DFT results

## orthorhombic Pr3OsO7 (Cmcm, #63)
DFT (r2SCAN) results
average Pr Bader charge: 2.23 e
average Os Bader charge: 2.33 e
average O Bader charge: -1.29 e

## RbCu2Sc3Te6 (C2/m)
r2SCAN+SOC results
SOC-induced valence-band spin splitting: 0.00 meV
valence-band spin-splitting constant: 0.00 eV Å
energy separation of the spin-split conduction bands: 0.00 meV
CB spin-splitting coefficient α: 0.00 eV Å